According to r2SCAN+rVV10//rev-vdW-DF2, Al(EtCp)(CH3)2 adsorbed on Al-terminated Ni2Al3(10-11) (remark: the same calculation in rev-vdW-DF2 missed its lab check; an adsorbate's ring lies on the surface, and has nearly left its metal) has an adsorption energy (negative if bound) of -2.11 eV and a formation energy (against Al(s), CH4(g) and H2(g)) of 7.09 eV.
According to rev-vdW-DF2//r2SCAN+rVV10, the etch step (*O)SiF3 + HF(g) + NH3(g) → *OH + NH3(g) + SiF4(g) (HF breaking the last Si-O back bond, with NH3 as the proton's relay; once the site has reacted with 2 HF) on α-cristobalite SiO2(101) with 4.9 F per nm² (1.63 nm² cell) (remark: r2SCAN+rVV10 missed its lab check on barriers; a barrierless path may exist; a higher saddle may lie on the way; the saddle covers only a later part of the step; the saddle covers only part of the step) has a reverse barrier (from the adsorbed products) of 0.08 eV.
According to r2SCAN+rVV10 on r2SCAN geometries, amorphous TiO2 with one added Rh atom (charge state +2, EF at midgap, averaged over the lowest-energy site of each cell) (remark: not checked against measurements; a learned potential made the glass) has a solution energy (against bulk Rh) of -0.13 eV and a solution energy (against a free Rh atom) of -5.92 eV.
At the HSE06 on r2SCAN+rVV10 geometries level, Mo-site-doped 2H-MoSe2 (P63/mmc) with an atomic ratio Hf/(Mo + Hf) of 4.17% (6.7×10²⁰ cm⁻³) (layered bulk, neutral dopants in a periodic supercell, undoped r2SCAN+rVV10 lattice parameters, without SOC) (remark: not checked against measurements; its carriers are neither clearly free nor bound) shows a shift on doping of the lowest level into which the conduction band edge splits of -0.016 eV, a spectral weight of the lowest level into which the conduction band edge splits of 40 %, a shift on doping of the second-lowest level into which the conduction band edge splits of 0.058 eV, a spectral weight of the second-lowest level into which the conduction band edge splits of 32 %, a shift on doping of the third-lowest level into which the conduction band edge splits of 0.106 eV and a spectral weight of the third-lowest level into which the conduction band edge splits of 17 %.